Computed values

GGA-PBEsol gives monoclinic ordered CaLi4As0.5P1.5 (space group Pm) a hole conductivity effective mass (directional harmonic mean) of 0.379 m₀ and a formation energy referenced to the R-3m phases of CaLi4P2 and CaLi4As2 of 1.808 meV atom⁻¹.
r²SCAN predicts that a freestanding sheet of monoclinic WMo2Se4Te2 (space group Cm) (2 layers) (remark: doubtful) has a hole conductivity effective mass (directional harmonic mean) of 0.605 m₀.
r²SCAN gives BaGe7As12 (space group R-3) a hole conductivity effective mass (directional harmonic mean) of 0.452 m₀.
GGA-PBEsol predicts that monoclinic Ga4Al2As3P3 (space group C2) has a hole conductivity effective mass (directional harmonic mean) of 0.196 m₀, a VRH shear modulus G of 45.93 GPa, a Young's modulus E in the Hill approximation of 115.1 GPa, a highest zone-center phonon frequency of the computed cell of 425.6 cm^-1, a formation energy referenced to the I-4m2 phases of Ga2AlP3 and Ga2AlAs3 of 4.310 meV atom⁻¹ and a VRH Poisson's ratio of 0.253.
GGA-PBEsol predicts that monoclinic ordered Zr0.5Ti0.5O2 (space group P2/c) has a hole conductivity effective mass (directional harmonic mean) of 1.494 m₀.
rev-vdW-DF2 gives a sheet of In2Ga2SSe3 (space group Pm) (2 layers) a hole conductivity effective mass (directional harmonic mean) of 2.388 m₀.
r²SCAN predicts that LaMoN3 (space group P21/m) (remark: doubtful) has a hole conductivity effective mass (directional harmonic mean) of 1.084 m₀.
r²SCAN gives monoclinic Na4H4Cl5F3 (space group Cm) (remark: doubtful) a hole conductivity effective mass (directional harmonic mean) of 2.135 m₀.